Calculated properties

ordered SnS₁.₅Se₀.₅ (P1̄), +0.8% biaxial strain parallel to (100) by rVV10 (remark: without LO-TO splitting) -> highest optical phonon frequency at Γ 295 cm-1
TiTaAu (P4/nmm) by r2SCAN -> mean atomic volume 17.2 Å3/atom